## clean (110) surface of tungsten, band of the antisymmetric W-C stretch of C bonded to O and three W (one mode per cell) at the reacting site after the step Ru(dmbd)(CO)3 → Ru(dmbd)(CO)2* + CO* (dmbd = 2,3-dimethylbutadiene), 1.1 nm² per periodic cell
rev-vdW-DF2 results
remark: not checked against measurements; the product may have lower forms
IR band intensity per simulation cell (electric field along the surface normal): 0.5 km/mol

## single O atom inserted into amorphous ZrB2, one cell, highest-energy saddle of the lowest-barrier percolating path, nearby atoms: B 1.43 Å, Zr 2.06 Å, Zr 2.08 Å, ZPE omitted
PBEsol on rescaled r²SCAN geometries results
remark: not checked against measurements; for H in metallic glasses such barriers are mostly above the measured ones; a learned potential made the glass
overall activation barrier per atom for permeation from triplet O2 in the gas phase: -1.58 eV
activation energy for diffusion Qd: 2.44 eV

## the aqueous cleavage of the Si-O bond of Si(CH3)(OH)2-OSiH3 (a cluster model of a low-k organosilicate) by water, 6 further explicit waters, in pure water, associative path
PBE0-D3(BJ)/SMD//B3LYP-D4 results
remark: this method missed its lab check
Gibbs free energy of the reactant complex relative to the separated reactants at 25 °C: 0.1 kJ/mol
Gibbs free energy of the intermediate (adduct) relative to the separated reactants at 25 °C: 84.3 kJ/mol
Gibbs free energy of TS2 (Si–O bond cleavage) relative to the separated reactants at 25 °C: 91.9 kJ/mol
free energy of the product complex with respect to the isolated reactants at 25 °C: 20.4 kJ/mol

## a-In-Zn-O (cation ratio In:Zn = 1:5), O atom (neighbours Zn at 1.89 Å (which has 3 O), Zn at 1.98 Å (4 O), Zn at 2.13 Å (4 O), Zn at 2.15 Å (4 O); 1.61 Å from the defect) at an O vacancy (charge +2; the missing O was bonded to 4 Zn; nearest metals Zn at 1.9 Å, Zn at 1.9 Å, Zn at 2.1 Å, Zn at 2.3 Å and Zn at 3.4 Å)
HSE06 ΔSCF on r²SCAN geometries results
remark: not checked against measurements; a learned potential made the glass; includes a lasting rearrangement of the glass; without the cell's charged background, about 0.2 eV higher per unit of positive charge
O 1s binding energy relative to the average for oxygen in the defect-free film: 0.70 eV

## HfO2 (P42/nmc), Li on Hf's site, in the growth that favours it most, with chemical potentials relative to the elements of -2.84 eV for Li and -9.07 eV for Hf
r²SCAN with HSE06 band edges results
remark: not converged with the cell's size; not checked against measurements
defect formation energy at mid-gap: -0.83 eV

## wurtzite aluminum nitride (P6_3mc), B_Al–N_i center, defect charge +1, total spin 1, approximate point group Cs
HSE06 results
remark: such values missed their lab check; the ground state is unsure; not corrected for spin contamination; values under 150 MHz may be the supercell's
ZFS parameter D (spin-spin only): 16974 MHz
magnitude of the zero-field splitting parameter E (spin-spin contribution only): 136 MHz

## zinc-blende gallium arsenide (F-43m), C_As–Ga_As center, charge -1, Cs symmetry, local vibrational mode: the 3rd highest of 3
PBEsol at r²SCAN's lattice results
remark: the structure may be metastable in r2SCAN; may depend on the cell's size and k-points
ν_harm: 547 cm^-1

## Ge(111), with one H on each top Ge atom, etch step (*Ge)3GeH + MeOH(g) → (*Ge)3Ge(OCH3) + H2(g) (MeOH replacing H), 1.25 nm² cell
r²SCAN+rVV10 results
remark: its k-points omit Γ, so the gap may be too wide
E_HOMO (slab, before reaction, vs. vacuum): -4.69 eV
E_LUMO − E_vac of the slab before reaction: -3.20 eV
E_HOMO of the reacted slab (E_vac = 0, any gas product removed): -4.67 eV

## aqueous cleavage of the Si-Si bond of Si(OH)F-Si on an edge of a ten-atom silicon cage capped with H, as on a (100) face (a cluster model of silicon), by HF with H3O⁺, explicit solvation by 3 extra waters, 1 molar etchant in preassociated form, associative channel
PBE0-D3(BJ)/SMD//B3LYP-D4 results
remark: this method missed its lab check
Δ‡G at 25 °C (greatest increase from the reactants or any preceding local minimum): 91.3 kJ/mol
log10 of the reaction rate per bond in 1/s from the Eyring equation at 25 °C with the preassociated etchant complex at 1 M: -3.2

## clean (110) surface of molybdenum, band of the antisymmetric C-H stretch of CH3 bonded to C (the highest in wavenumber of 3 such; one mode per cell) at the reacting site after the step ZnEt2 → ZnEt* + Et*, 1.1 nm² per periodic cell
rev-vdW-DF2 results
remark: the product may have lower forms
mean bond length ⟨r⟩ of the stretching bonds: 1.100 Å

## substrate-free HfO2 film 6 cation layers thick, cut parallel to the (001) plane of the monoclinic P21/c crystal, 2 × 1 lateral supercell, no passivation, La_Hf ×1 and F_O ×1 per 53 Å² cell, dopants in the outermost cation plane
r²SCAN+rVV10 results
remark: this method missed its lab check
segregation energy relative to the film center (negative if favorable): -3.178 eV per La

## a-In-Zn-O (cation ratio In:Zn = 2:1), 13 non-hydroxyl O atoms (those within 4 Å of the defect) at interstitial H (charge +1; as a hydroxyl; nearest metals Zn at 2.4 Å, In at 2.6 Å, In at 2.7 Å, In at 2.7 Å and Zn at 3.0 Å)
r²SCAN results
remark: not checked against measurements; a learned potential made the glass; includes a lasting rearrangement of the glass; without the cell's charged background, about 0.2 eV higher per unit of positive charge
average O 1s XPS binding-energy shift (initial-state approximation, referenced to the same atoms without the defect): -0.03 eV

## β-Si3N4(0001) with 6.0 NH2 and 6.0 NH per nm², reaction N-H* + ZrCl4 → N-ZrCl3* + HCl (first ligand exchange), 1.50 nm² cell
ωB97M-V//r²SCAN+rVV10 results
remark: r2SCAN+rVV10 missed its lab check on barriers; a higher saddle may lie on the way; other bonds change too; the path ends above the lowest product, and the step's own rise may be far lower
overall kinetic barrier for reaction and desorption (largest cumulative climb between any state and a later one): 1.16 eV

## vacant O site near the boundary between non-crystalline La2O3 and non-crystalline SiO2, interface 2, depth 4.6 Å into a-SiO2, 2 silicon neighbors
HISS results
remark: one site in one model; the same calculation in HSE06 missed its lab check
Hubbard U of the defect level, U_eff, with q = -1 as the middle charge state: -0.15 eV

## amorphous mixed oxide of indium, gallium and zinc in the atomic proportions 1:2:1, O atom (neighbours Zn at 1.96 Å (which has 4 O), Ga at 1.97 Å (5 O), Ga at 1.97 Å (5 O); 2.56 Å from the defect) at an O vacancy holding one H (charge +1; as H on metal; the missing O was bonded to 1 In and 2 Zn; nearest metals Zn at 1.9 Å, In at 1.9 Å, Zn at 1.9 Å, Ga at 3.5 Å and Ga at 3.7 Å)
HSE06 on r²SCAN geometries results
remark: such values missed their lab check; a learned potential made the glass; includes a lasting rearrangement of the glass
¹⁷O NMR quadrupolar coupling parameter C_Q: 5.47 MHz
electric-field-gradient (EFG) asymmetry η: 0.41

## hydroxylated α-Al2O3(1-102), with 4.1 terminal OH and 4.1 bridging OH per nm², after adsorbing 6.6 HF per nm², removal of one surface atom as AlF3(g), 1.22 nm² slab cell
r²SCAN+rVV10 results
remark: not checked against measurements; a rebuilt layer, which a real surface needn't reach; an upper bound; the starting surface has a lower form
removal energy at the easiest site found, with any ligands taken from the surface: 5.35 eV